Simulation summary

An In atom (bonded to 5 O; to 6 O without the defect; 3.67 Å from the defect) at interstitial H (charge -1; as a hydroxyl; nearest metals Ga at 2.4 Å, Ga at 2.4 Å, Zn at 2.5 Å, In at 3.1 Å and In at 3.2 Å) in InGaZnO4 quenched into the amorphous state at 3 K ps⁻¹ was studied in r2SCAN (remark: such values missed their lab check, which had only other elements; a learned potential made the glass; metals trap two of the electrons, and in HSE06 such forms are almost never as stable as charge +1; includes a lasting rearrangement of the glass), where its indium-115 quadrupolar coupling C_Q equals -99 MHz and its EFG asymmetry parameter η equals 0.85.